Simulation summary

At the r²SCAN level, Sn₃PdInNi₆Sb (Pmm2, No. 25) shows a N(E) within ~0.4 eV of EF of 0.552 states/eV per atom, a G_VRH of 37.60 GPa, an E_Hill of 103.0 GPa, a mixing enthalpy with respect to Pmm2 Ni₆In₂Sn₃Sb and Pmm2 Ni₆Pd₂Sn₃Sb of -12.11 meV atom⁻¹, a Hill-averaged Poisson ratio of 0.369 and a longitudinal wave speed cL in a polycrystal of 4.540 km s⁻¹.
At the MACE-MPA-0 (machine-learned potential) level, Mg5ZnGeO8 (Immm) shows a bulk modulus of 132 GPa.
According to rVV10, a V_Cl⁰ center in InSbCl₆ (P312, No. 149) (24-atom cell) has a net magnetic moment of the simulation cell (spin only) of 1 μB and a maximum site-projected spin moment of 0.244 μB.
According to HSE06, Ga₃Ag₄ (Cm, No. 8) has a calculated energy gap of 0.00 eV.
According to LDA, an Ag_Ge center in monoclinic In₂Ge₂O₇ (1 in 6) has a net magnetic moment of the simulation cell (spin only) of 1 μB and a maximum site-projected spin moment of 0.276 μB.
According to MACE-MPA-0 (machine-learned potential), In₂Rh (I4/mcm, No. 140) has a G_VRH of 40.29 GPa, an E_Hill of 101.9 GPa, an elastic modulus C11 of 117.3 GPa, an elastic modulus C12 of 69.67 GPa, an elastic modulus C13 of 35.16 GPa and an elastic modulus C33 of 134.3 GPa.
At the HSE06 level, a (100) slab of AlCu₂Zr₅ (I4/mmm, No. 139) (6.4 Å film) shows a work function of 3.69 eV.
At the MACE-MPA-0 (machine-learned potential) level, AlInCr₄C₂ (P6̄m2, No. 187) shows an average volume per atom of 11.9 Å^3/atom.
At the PBEsol level, a (112̄0) slab of Mg₂SeTe (R3m, No. 160) (15.3 Å film) shows an electron affinity χ of 3.63 eV.
At the BEEF-vdW level, a Sc_Nb⁰ center in NbScSi (I4/mmm, No. 139) (30-atom cell, from the pure elements) (remark: doubtful: it includes the strain energy of another functional's geometry) shows an E_f of 0.15 eV.
According to PBEsol, the (101) surface of PdAuIn4 (P4/mmm) (3.7 Å film) (remark: doubtful) has a N(E) within ~0.2 eV of EF of 0.516 states/eV per atom.
At the PBEsol level, Ag₂PtPdO₄ (P2/m, No. 10) shows a transverse acoustic velocity vT in polycrystalline form of 1.963 km s⁻¹ and a Debye temperature from elastic constants of 279.8 K.
According to optB88-vdW, a neutral H interstitial in CdZn4S5 (Cm) (30-atom cell) has a net magnetic moment of the simulation cell (spin only) of 0.925 μB and a maximum site-projected spin moment of 0.169 μB.
According to AM05, the (101) surface of Rh2AgSn2 (P4/mbm) (11.4 Å film) has a N(E) within ~0.2 eV of EF of 0.475 states/eV per atom.
At the HSE06 level, the (010) surface of YZrSe3 (P21/m) (3.8 Å film) shows a calculated lowest direct bandgap of 0.825 eV.
At the PBEsol level, NiCoSi (Pnma, No. 62) shows a N(E) within ~0.4 eV of EF of 0.789 states/eV per atom.
According to SevenNet-0 (machine-learned potential), Pt₅Yb (P6/mmm, No. 191) has a ΔEf of -0.61 eV/atom.
At the OFR2 level, Ac₂SrS₂H₄ (I4/mmm, No. 139) (remark: doubtful: it includes the strain energy of another functional's geometry) shows a ΔEf of -1.36 eV/atom.
At the HSE06 level, ScTiNi (P-62m) (remark: doubtful: it includes the strain energy of another functional's geometry) shows a ΔEf of -0.33 eV/atom.
At the BEEF-vdW level, a Zr_La center in Au₃LaAs₂ (P1̄, No. 2) (1 in 4) shows a N(E) within ~0.4 eV of EF of 0.286 states/eV per atom.
According to r2SCAN+D4, a neutral Hg-on-Cd antisite (next to 2 Se and 2 Te) in Cd2HgSe2Te (Cm) (36-atom cell, from the pure elements) has an E_f of 0.88 eV.
At the r²SCAN level, a Na_Nb center in C15 Cr₂Nb (Fd3̄m, No. 227) (1 in 8) shows a lattice constant a of 6.916 Å, an average distance from the dopant site to its 16 nearest neighbors of 2.892 Å and a relative variation of the volume per atom of 0.104 %.
At the r2SCAN+D3(BJ)-ATM+SOC level, a V_Bi⁰ center in BiNa₂SbTe₄ (P2/m, No. 10) (32-atom cell, from the pure elements) (remark: doubtful: it includes the strain energy of another functional's geometry) shows an E_f of 2.77 eV.
According to AM05, Sc₃AsSe₂ (C2/m, No. 12) has a calculated energy gap of 0.00 eV.
According to PBEsol+DMFT, an Ag_Mn center in SnMnLi₂Se₄ (I4̄, No. 82) (1 in 4) has a max. long-lived d moment (PM state) of 4.787 μB and a highest instantaneous on-site magnetic moment of the d electrons of 4.810 μB.
According to HSE06, a (101̄0) slab of Hf₄CN₃ (P3̄m1, No. 164) (10.9 Å film) has a work function of 3.39 eV.
At the r²SCAN level, a (001) slab of SnIn (Pmmn, No. 59) (13.4 Å film) shows a surface energy of 0.25 J/m2.
According to PBEsol, InMgPd₈Pt₂Ge₂ (I4/mmm, No. 139) has a N(E) within ~0.4 eV of EF of 0.642 states/eV per atom and a mixing enthalpy with respect to P4/mmm PtPd₄InGe and P4/mmm PtPd₄MgGe of -2.718 meV atom⁻¹.
According to mBEEF, an I_S center in V₅S₄ (I4/m, No. 87) (1 in 12) has a N(E) within ~0.4 eV of EF of 0.639 states/eV per atom.
According to HSE06, the (11-20) surface of TiAgIn (P63/mmc) (7.0 Å film) has a work function of 4.53 eV.
According to PBEsol, a Liᵢ⁰ center in AlLuO₃ (Imma, No. 74) (40-atom cell) has a net magnetic moment of the simulation cell (spin only) of 0.982 μB and a maximum site-projected spin moment of 0.100 μB.
According to MS-B86bl, a C_N center in BiSnSc₄N₂ (P6̄m2, No. 187) (1 in 8) has a N(E) within ~0.4 eV of EF of 0.428 states/eV per atom.